First-principles data

Compound	Space group	Method	Result
Hf₅C₄N	I4/m	PET-OMat-S (machine-learned potential)	bulk modulus K 242 GPa
Ti₃Ga	Pmmn	r²SCAN	lattice parameter a 4.626 Å; unit-cell edge length b 5.476 Å; lattice constant c 5.125 Å; mass per unit volume 5.457 g/cm^3; mean NN distance 2.723 Å; shortest interatomic distance 2.704 Å